DFT results

HfPtSSe3 in No. 156 (+4.5% equibiaxial strain in (0001), other strain components zero) was studied in HSE06+D3, where its average distance from each atom to its closest neighbor equals 2.573 Å, its shortest S–X distance (X in the first shell) equals 2.573 Å and its longest S–X distance (X = first-shell neighbor) equals 2.573 Å.
PdNiCuSi in No. 119 (using the PdNiCuGa cell parameters) was studied in r²SCAN, where its average distance from each atom to its closest neighbor equals 2.566 Å and its mean Si-site bond distance (CN = 12) equals 2.618 Å.
Within GGA-PBEsol, CaAg in No. 63 (using the YAg cell parameters) is found to have an average distance from each atom to its closest neighbor of 2.946 Å and a mean Ca-site bond distance (CN = 7) of 3.062 Å.
NbIr3 in No. 194 (using the WIr3 cell parameters) was studied in r²SCAN, where its average distance from each atom to its closest neighbor equals 2.706 Å and its mean Nb-site bond distance (CN = 12) equals 2.741 Å.